Simulation summary

- Ga₅InAs₆ [P3m1, no. 156]: rev-vdW-DF2 ΔE_f -0.28 eV atom⁻¹
- MoZr₂N₃ [P3̄m1, no. 164]: DFT-r2SCAN (remark: doubtful: it includes the strain energy of another functional's geometry) ΔE_f -1.38 eV atom⁻¹
- Cd2ZnO3 [C2/m]: DFT (LDA) ΔE_f -1.01 eV atom⁻¹
- GeC [Pm]: AM05 (remark: doubtful: it includes the strain energy of another functional's geometry) ΔE_f 0.71 eV atom⁻¹